Calculated properties

[LAK on r2SCAN geometries] 4H-SiC:As (P63mc, 1.56% of Si sites, [As] = 7.6×10²⁰ cm⁻³), ordered array of neutral impurities on quasi-cubic (k) sites, 4 nearest-neighbor C, pure host's r2SCAN lattice, local symmetry 3m, spin-orbit coupling neglected (remark: the same calculation in HSE06 missed its lab check; another form is close in energy, and other methods may prefer it): calculated change in the band gap (undoped host with as many electrons in jellium) = -0.019 eV, optical effective mass (undoped host with as many electrons in jellium) = 0.432 m_e, unscreened plasma energy (undoped host with as many electrons in jellium) = 1.55 eV